Task: estimate the PBEsol on HSE06 geometries result for As on Si's site next to interstitial N in diamond cubic Si in Fd-3m (charge +1, spin 1/2, about C1 symmetry, nucleus: Si with 4 Si at 2.36 to 2.45 Å, 5.67 Å from the atom with the most spin) (remark: this charge is never the stable one).
Answer: local spin population from Voronoi analysis 0.056 electrons

Task: estimate the r²SCAN on HSE06 geometries result for Zn on Si's site in 4H-SiC in P63mc (4H polytype, charge -1, spin 1/2, on the hexagonal site of Si, about Cs symmetry, nucleus: C with 4 Si at 1.88 to 1.89 Å, 2.94 Å from the atom with the most spin).
Answer: local spin population from Voronoi analysis 0.037 electrons

Q: What does DD-PBE0 on HSE06 geometries give for an iron interstitial in monoclinic HfO2 (charge +1, spin 3/2, about Ci symmetry, nucleus: Hf with 7 O at 2.04 to 2.24 Å, 3.8 Å from the atom with the most spin, mean of 2 alike)?
A: The local spin population from Voronoi analysis is 0.004 electrons.